CaCdO4SnZn [Pm, #6] | PBEsol0 | computed band gap: 2.23 eV
AlRu3Ta4 [P4/mmm, #123], (110) facet, t_film = 4.2 Å | HSEsol | computed band gap: 0.00 eV
Heusler CuNi2Sb, (110) facet, t_film = 10.4 Å | DFT-HSE06 | computed band gap: 0.00 eV
AlCo2Ru, (110)-cut slab, approx. thickness 8 Å, Ga instead of the outermost Al | DFT-HSE06 | computed band gap: 0.00 eV
AuSn2Sb [R-3m] | HSEsol | computed band gap: 0.00 eV
Au3Rh2Y3, (10-10)-cut slab, thickness ≈ 12 Å, indices referred to the ordered cell, Co substituted for the outermost Rh | DFT-HSE06 | computed band gap: 0.00 eV
BLa2Pd6 [R-3m, #166] | HSEsol | computed band gap: 0.00 eV
Fe4NiPt3 [P4/mmm, #123], (110) facet, t_film = 9.4 Å | DFT-HSE06 | computed band gap: 0.00 eV